Computed values

Task: estimate the ωB97M-V//ωB97X-D3(BJ) result for the homogeneous gas-phase protolytic reaction between SiH2Cl2 and HI producing SiH2ClI and HCl (remark: this method missed its lab check on activation energies).
Answer: activation enthalpy at 298 K (from separated reactants, singlet path) 152.9 kJ/mol

Q: What does r2SCAN-D4//ωB97X-D3(BJ) give for the gas-phase ligand exchange WCl6 + SiH2Cl2 → WHCl5 + SiHCl3 (remark: not checked against measurements)?
A: The activation enthalpy at 298 K (from separated reactants, singlet path) is 103.9 kJ/mol.

Q: What does PBE0-D3(BJ)//ωB97X-D3(BJ) give for the gas-phase protolysis Co(acac)2 + HCOOH → Co(HCOO)(acac) + Hacac (Hacac: acetylacetone (enol), acac: acetylacetonate) (remark: the same calculation in ωB97M-V missed its lab check on activation energies; the saddle lies below the separated products)?
A: The activation enthalpy at 298 K (from separated reactants, quartet path) is -9.5 kJ/mol.

Task: estimate the CCSD(T)//ωB97X-D3(BJ) result for the gas-phase conversion of TiCl4 to Ti(SiH3)Cl3 via silylation by SiH4 with release of HCl (remark: not checked against measurements; its basis overbinds saddles with such heavy atoms, so the barrier is probably too low).
Answer: activation enthalpy at 298 K (from separated reactants, singlet path) 195.0 kJ/mol

Task: estimate the r2SCAN-D4//PBE0-D3(BJ) result for the gas-phase reaction Ru(CH2CHCH2)2(cod) → Ru(cod) + CH2CHCH2CH2CHCH2 (cod: 1,5-cyclooctadiene) (remark: the same calculation in ωB97M-V missed its lab check on main-group barriers; the saddle lies below the separated products).
Answer: activation enthalpy at 298 K (one step) 242.7 kJ/mol

Task: estimate the CCSD(T)//ωB97X-D3(BJ) result for gas-phase abstraction from TiCl4 by atomic hydrogen to form TiCl3 and HCl (remark: the same calculation in ωB97M-V missed its lab check on activation energies; its basis overbinds saddles with such heavy atoms, so the barrier is probably too low).
Answer: activation enthalpy at 298 K (from separated reactants, doublet path) 34.3 kJ/mol

Q: What does ωB97M(2)//PBE0-D3(BJ) give for the gas-phase reaction MoI3 + SiH4 → MoHI2 + SiH3I (remark: not checked against measurements; the saddle lies below the separated products; oxidative addition wasn't searched)?
A: The activation enthalpy at 298 K (one step, from separated reactants) is 46.9 kJ/mol.

Task: estimate the ωB97M-V//ωB97X-D3(BJ) result for the gas-phase ligand exchange Pt(MeCp)(CH3)3 + AlCl3 → Pt(MeCp)(CH3)2Cl + Al(CH3)Cl2 (remark: not checked against measurements; the saddle lies below the separated products).
Answer: activation enthalpy at 298 K (from separated reactants, singlet path) 48.6 kJ/mol

Task: estimate the r2SCAN-D4//PBE0-D3(BJ) result for the gas-phase reaction W(NEtMe)6 → WH(NEtMe)5 + MeN=CHMe (remark: not checked against measurements).
Answer: activation enthalpy at 298 K (one step) 224.9 kJ/mol

Q: What does optB88-vdW//PBE0-D3(BJ) give for the gas-phase reaction cyclo[C(CH2CH3)CH2CH2CH2CH2CH] → cyclo[C(CH2CH3)CHCH2CH2CHCH] + H2 (remark: the same calculation in ωB97M-V missed its lab check on main-group barriers)?
A: The activation enthalpy at 298 K (one step) is 220.2 kJ/mol.

Task: estimate the ωB97M-V//PBE0-D3(BJ) result for the gas-phase reaction BiF3 + NH3 → BiF2(NH2) + HF (remark: not checked against measurements; the saddle lies below the separated products; the barrier from the reactants' complex may be much higher).
Answer: activation enthalpy at 298 K (one step, from separated reactants) 10.3 kJ/mol, Gibbs energy of activation at 298 K and 1 bar (one step, from separated reactants) 51 kJ/mol, Gibbs energy of activation at 500 K and 1 bar (one step, from separated reactants) 79 kJ/mol and Gibbs energy of activation at 700 K and 1 bar (one step, from separated reactants) 108 kJ/mol

Task: estimate the PW6B95-D3(BJ)//ωB97X-D3(BJ) result for the gas-phase reaction Si(CH3)3(N(CH3)2) + Si(NH2)(OSiH3)3 → Si(CH3)3(NHSi(OSiH3)3) + HN(CH3)2 (second reactant: a molecular model of an amino group on oxide; surface modeled: silicon oxynitride) (remark: not checked against measurements).
Answer: activation enthalpy at 298 K (from separated reactants, singlet path) 99.1 kJ/mol

Task: estimate the CCSD(T)//PBE0-D3(BJ) result for the gas-phase reaction ZnH(OiPr) → Zn + iPrOH (remark: not checked against measurements).
Answer: activation enthalpy at 298 K (one step) 258.0 kJ/mol

Task: estimate the ωB97M-V//ωB97X-D3(BJ) result for the gas-phase ligand exchange SiH3N(CH3)2 + AlH3 → SiH4 + AlH2(N(CH3)2) (remark: not checked against measurements).
Answer: activation enthalpy at 298 K (from separated reactants, singlet path) -45.0 kJ/mol

Task: estimate the r2SCAN-D4//ωB97X-D3(BJ) result for the gas-phase addition pathway from MoOF4 + H2 to MoH(OH)F4 (remark: not checked against measurements).
Answer: activation enthalpy at 298 K (from separated reactants, singlet path) 208.9 kJ/mol

Task: estimate the PW6B95-D3(BJ)//ωB97X-D3(BJ) result for the gas-phase reaction HfCl4 + Si(NH2)4 → Hf(NH2)Cl3 + SiCl(NH2)3 (second reactant: a molecular model of an amino group; surface modeled: silicon nitride) (remark: not checked against measurements; the saddle lies below the separated products; another of the model's groups binds in the highest saddle, which may lie too low).
Answer: activation enthalpy at 298 K (from separated reactants, singlet path) -30.5 kJ/mol

Task: estimate the ωB97M-V//ωB97X-D3(BJ) result for the gas-phase reaction Hf(CH3)2Cp2 + SiH(OSiH3)3 → HfH(CH3)Cp2 + Si(CH3)(OSiH3)3 (second reactant: a molecular model of a hydride; surface modeled: silica) (remark: not checked against measurements).
Answer: activation enthalpy at 298 K (from separated reactants, singlet path) 63.0 kJ/mol

Q: What does CCSD(T)//PBE0-D3(BJ) give for the gas-phase reaction Sb(vinyl)3 → SbH(vinyl)2 + C2H2 (remark: not checked against measurements)?
A: The activation enthalpy at 298 K (one step) is 294.9 kJ/mol.

Q: What does ωB97M(2)//PBE0-D3(BJ) give for the gas-phase reaction AsI3 + NH3 → AsI2(NH2) + HI (remark: not checked against measurements; the saddle lies below the separated products; the barrier from the reactants' complex may be much higher)?
A: The activation enthalpy at 298 K (one step, from separated reactants) is 55.7 kJ/mol.

Task: estimate the r2SCAN-D4//ωB97M-V result for the gas-phase reaction WO(OtBu)4 → WO(OH)(OtBu)3 + Me2C=CH2 (remark: not checked against measurements).
Answer: activation enthalpy at 298 K (one step) 172.3 kJ/mol

Task: estimate the PBE0-D3(BJ) result for the gas-phase reaction Ir(thd)(chd) + H2 → IrH(chd) + Hthd (chd: 1,3-cyclohexadiene, thd: 2,2,6,6-tetramethyl-3,5-heptanedionato) (remark: not checked against measurements; the saddle lies below the separated products; oxidative addition wasn't searched).
Answer: activation enthalpy at 298 K (one step, from separated reactants) 91.8 kJ/mol and activation entropy at 298 K and 1 bar (one step, from separated reactants) -100 J/(mol K)

Q: What does ωB97M-V give for the gas-phase reaction Ru(CH2CHCH2)2(cod) → RuH(CH2CHCH2)(cod) + CH2CCH2 (cod: 1,5-cyclooctadiene) (remark: this method missed its lab check on main-group barriers; the saddle lies below the separated products; a bond opens before this saddle, over an unknown barrier)?
A: The activation enthalpy at 298 K (one step) is 137.2 kJ/mol and the activation entropy at 298 K and 1 bar (one step) is 17 J/(mol K).

Q: What does ωB97M-V//PBE0-D3(BJ) in PySCF give for the gas-phase reaction SiMe2(OMe)2 + H2O → SiMe(OH)(OMe)2 + CH4 (remark: not checked against measurements; the barrier from the reactants' complex may be much higher)?
A: The activation enthalpy at 298 K (one step, from separated reactants) is 170.6 kJ/mol.

Task: estimate the r2SCAN-D4//PBE0-D3(BJ) result for the gas-phase reaction Sb(NEtMe)3 + NH3 → Sb(NH2)(NEtMe)2 + HNEtMe (remark: not checked against measurements; the barrier from the reactants' complex may be much higher).
Answer: activation enthalpy at 298 K (one step, from separated reactants) 59.8 kJ/mol

Task: estimate the ωB97M-V//PBE0-D3(BJ) result for the gas-phase reaction Ir(MeCp)(chd) + H2O → Ir(OH)(chd) + MeCpH (chd: 1,3-cyclohexadiene) (remark: not checked against measurements; the saddle lies below the separated products; the barrier from the reactants' complex may be much higher).
Answer: activation enthalpy at 298 K (one step, from separated reactants) 167.1 kJ/mol, Gibbs energy of activation at 298 K and 1 bar (one step, from separated reactants) 212 kJ/mol, Gibbs energy of activation at 500 K and 1 bar (one step, from separated reactants) 244 kJ/mol and Gibbs energy of activation at 700 K and 1 bar (one step, from separated reactants) 276 kJ/mol

Q: What does ωB97M-V//PBE0-D3(BJ) in PySCF give for the gas-phase reaction GaI3 + H2S → GaI2(SH) + HI (remark: not checked against measurements; the barrier from the reactants' complex may be much higher)?
A: The activation enthalpy at 298 K (one step, from separated reactants) is 36.8 kJ/mol.

Task: estimate the ωB97M(2)//PBE0-D3(BJ) result for the gas-phase reaction TiCp2HMe → TiCp2 + CH4 (remark: not checked against measurements; the products need a change of spin).
Answer: activation enthalpy at 298 K (one step) 65.2 kJ/mol

Q: What does r2SCAN-D4//PBE0-D3(BJ) give for the gas-phase reaction Al(CH3)2Cp → Al(CH2)Cp + CH4 (remark: the same calculation in ωB97M-V missed its lab check on main-group barriers)?
A: The activation enthalpy at 298 K (one step) is 289.3 kJ/mol.

Q: What does r2SCAN-D4//ωB97X-D3(BJ) give for the gas-phase ligand exchange Si(CH3)3(N(CH3)2) + SiH2Cl2 → SiCl(CH3)3 + SiH2ClN(CH3)2 (remark: not checked against measurements)?
A: The activation enthalpy at 298 K (from separated reactants, singlet path) is 78.0 kJ/mol.

Q: What does r2SCAN-D4//ωB97X-D3(BJ) (ωB97X-V for some structures) give for the gas-phase conversion of MoOCl4 to MoO(SiH3)Cl3 via silylation by SiH4 with release of HCl (remark: not checked against measurements)?
A: The activation enthalpy at 298 K (from separated reactants, singlet path) is 110.4 kJ/mol.

Q: What does ωB97M-V//ωB97X-D3(BJ) give for the gas-phase reaction MoH2Cp2 + HOSiH2OSiH2OH → MoH(OSiH2OSiH2OH)Cp2 + H2 (path: proton relay through the neighboring OH; second reactant: a molecular model of a pair of neighbouring silanols; surface modeled: silica) (remark: not checked against measurements; the direct proton transfer may be lower)?
A: The activation enthalpy at 298 K (from separated reactants, singlet path) is 153.5 kJ/mol.

Task: estimate the r2SCAN-D4//PBE0-D3(BJ) result for the gas-phase reaction Ga(OtBu)3 + H2O → Ga(OH)(OtBu)2 + tBuOH (remark: not checked against measurements; the saddle lies below the separated products; the reactants first form a complex; the barrier from the reactants' complex may be much higher).
Answer: activation enthalpy at 298 K (one step, from separated reactants) -45.4 kJ/mol